HSE12s+SOC gives ordered LaGe0.25Si0.75 (space group No. 25) a calculated E_gap of 0.0 eV.
r²SCAN gives TiNiSi-type MnNiSi a calculated E_gap of 0.0 eV.